Calculated properties

Formula, Space group, Theory, Average volume per atom [Å³ per atom]
orthorhombic Cu₃Au₃In₂, "Pmmm, no. 47", DFT (r2SCAN), 16.2
tetragonal Mo₃Cr₄, "I4/mmm, no. 139", DFT (PBEsol), 13.0